Simulation summary

Crystal; Space group; Functional; Remark; Magnetic moment [Bohr magnetons per atom]
Cs2NiO2; I4/mmm; PBE; -; 0.0
Na2ScInBr6; C2/m; r2SCAN+rVV10; -; 0.0
Li2CoSnO4; P2/m; r2SCAN+U; -; 0.0
HoAl3C3; P6_3/mmc; PBE; 4f moments left out; 0.0
Hf3Rh3BiSb2; P3m1; r2SCAN+D4; -; 0.0
Mg2ScCr3O8; C2; r2SCAN; -; 0.0
NbHS2; P6_3/mmc; PBE; -; 0.0
CsLiZnS2; I-4m2; r2SCAN+rVV10; -; 0.0
BrCl; P-1; r2SCAN+rVV10; -; 0.0
ZnP2O6; C2/c; PBE0; -; 0.0
ErAlF6; Imma; PBE; 4f moments left out; 0.0
KMn2S2; I4/mmm; PBE; -; 0.0
RbKV2F6; P6_3/mmc; r2SCAN+U; -; 0.0
LiTlO2; P41212; r2SCAN; -; 0.0
Cu2IBr; I-42d; r2SCAN+rVV10; -; 0.0
Gd2Bi; P4/nmm; r2SCAN; -; 0.0
Pb2InTaO6; Fm-3m; r2SCAN+rVV10; -; 0.0
BaGa2Sb2O7; R32; r2SCAN; -; 0.0
BiTi8O7; Cmmm; r2SCAN; the magnetic order is undecided; 0.1
MgCo3O6; C2/m; r2SCAN+U; -; 0.0
rock-salt InTe; -; r2SCAN; -; 0.0
SrPdAl2; Cmcm; r2SCAN; -; 0.0
half-Heusler YbAuBi; -; r2SCAN; -; 0.0
Dion–Jacobson CsCa2Nb3O10; P4/mmm; r2SCAN; -; 0.0
ThPt2Si; Cmcm; r2SCAN; -; 0.0
UO2Cl2; C2/m; r2SCAN+U; -; 0.0
BaV2ReO8; P-3m1; r2SCAN; -; 0.0
TlCuFe2Te4; Fmm2; r2SCAN+rVV10; -; 0.0
K3LuCl6; P2_1/c; PBE; -; 0.0
α-CrO2H; R-3m; r2SCAN+U; -; 0.0
Co3RuSb8; P2/m; r2SCAN; -; 0.0
CuCr2O7; C2; r2SCAN+U; -; 0.0